DFT results

Formula & Symmetry & System & Method & Remark & Result \\
\hline
AlN(10-10), with one NH2 on each top Al and one H on each top N & - & band of the bend of NH bonded to three Al (the lower in wavenumber of 2 such; one mode per cell) at the reacting site before the step N-H* + MoO2Cl2 → N-MoO2Cl* + HCl, 0.9 nm² cell & PBEsol & - & harmonic normal-mode frequency 939 cm^-1 \\
Ge(100)-(2×1), with one H on each dimer atom & - & gain peak (mostly the antisymmetric C-H stretch of CH2 bonded to C and N) in the infrared difference spectrum (after less before, reacting groups only, field normal to the surface, 20 cm-1 line width) of the step Ge-H* + Hf(NEtMe)4 → Ge-Hf(NEtMe)3* + HNEtMe, 1.3 nm² cell & r2SCAN+rVV10 & the product may have lower forms & harmonic normal-mode frequency 2945 cm^-1 \\
4H-SiC(0001):OH (1 OH per top Si) & - & band of the bend of OH bonded to Si (2 modes per cell) at the reacting site after the step O-H* + SiMe3(NMe2) → O-SiMe3* + HNMe2, cell area 1.0 nm² & rev-vdW-DF2 & an idealized termination; the product may have lower forms & intensity-weighted band center in the harmonic approximation 934 cm^-1 \\
α-cristobalite SiO$_2$(101) surface with 4.9 single silanol groups per nm² & - & band of the torsion of CH3 bonded to C (one mode per cell) at the reacting site after the step O-H* + Mo(NtBu)2(NMe2)2 → O-Mo(NtBu)2(NMe2)* + HNMe2, cell area 1.6 nm² & rev-vdW-DF2 & such values missed their lab check in r2SCAN+rVV10; the product may have lower forms & harmonic normal-mode frequency 278 cm^-1 \\
monoclinic HfO$_2$ & P2$_1$/c & C$_{\mathrm{O}}$ defect, charge +3, at a 3-fold site of O, C1 symmetry, local vibrational mode: the highest of 2 & HSE06 at r2SCAN's lattice & its lab check passed, but had no case like this & mode frequency (harmonic) 1083 cm^-1 \\
InGaZnO4 & P2/m & Si on Ga's site next to a vacancy of Ga, Ga and Zn ordered in rows, charge -2, C1 symmetry, local vibrational mode: the highest of 4, mainly a stretch of O-Si & PBEsol at r2SCAN's lattice & its lab check passed, but had no case like this & mode frequency (harmonic) 943 cm^-1 \\
gaseous NbOCl⁺ & - & doublet, cation of: chlorooxoniobium & ωB97X-D3(BJ) & - & harmonic vibrational frequency of mode 1 of 3 (ascending order) 193 cm^-1; harmonic vibrational frequency of mode 2 of 3 (ascending order) 482 cm^-1; harmonic vibrational frequency of mode 3 of 3 (ascending order) 1135 cm^-1 \\
β-Si$_3$N$_4$(0001) surface terminated with 6.0 NH$_2$ and 6.0 NH per nm² & - & band of the antisymmetric N-H stretch of NH2 bonded to Si (2 modes per cell) at the reacting site after the step N-H* + Hf(NEtMe)4 → N-Hf(NEtMe)3* + HNEtMe, cell area 1.5 nm² & PBEsol & such values missed their lab check in r2SCAN+rVV10; the product may have lower forms & intensity-weighted band center in the harmonic approximation 3493 cm^-1 \\
Si(111), with one H on each top Si atom & - & band of the bend of SiH bonded to three Si (2 modes per cell) at the reacting site before the step Si-H* + HfCl4 → Si-HfCl3* + HCl, 1.2 nm² cell & rev-vdW-DF2 & - & intensity-weighted band center in the harmonic approximation 603 cm^-1 \\
bixbyite In$_2$O$_3$ & - & N$_{\mathrm{O}}$–C$_{\mathrm{O}}$ complex, charge +3, C1 symmetry, local vibrational mode: the 4th highest of 7 & r2SCAN & its lab check passed, but had no case like this & mode frequency (harmonic) 805 cm^-1; harmonic vibrational frequency with the defect's ¹⁴N replaced by ¹⁵N 802 cm^-1; ω$_{harm}$ (¹²C → ¹³C at the defect's C) 783 cm^-1 \\
gaseous InF(OH)⁺ & - & singlet, cation of: fluoro(hydroxo)indium & ωB97X-D3(BJ) & - & harmonic vibrational frequency of mode 1 of 6 (ascending order) 147 cm^-1; harmonic vibrational frequency of mode 2 of 6 (ascending order) 164 cm^-1; harmonic vibrational frequency of mode 3 of 6 (ascending order) 659 cm^-1; harmonic vibrational frequency of mode 4 of 6 (ascending order) 774 cm^-1; harmonic vibrational frequency of mode 5 of 6 (ascending order) 910 cm^-1; harmonic vibrational frequency of mode 6 of 6 (ascending order) 3798 cm^-1 \\
Ru(0001), with a full layer of H in fcc hollows & - & band of the in-plane vibration of H bonded to three Ru (the lower in wavenumber of 2 such; 26 modes per cell), cell area 1.0 nm² & rev-vdW-DF2 & such values missed their lab check in r2SCAN+rVV10 & intensity-weighted band center in the harmonic approximation 852 cm^-1 \\